First-principles data

## AuCuSn2 (space group P-6m2)
PBE results
atomic volume: 21.5 A^3/atom

## Li4Fe3CoO8 (space group R-3m), -0.5% uniaxial strain along [0001]
PBEsol results
atomic volume: 8.6 A^3/atom

## NbW6 (space group Fmmm), +1% uniaxial strain along [001]
PBE results
atomic volume: 16.5 A^3/atom

## KScBr4 (space group Cmmm)
SevenNet-0 (machine-learned potential) results
atomic volume: 37.4 A^3/atom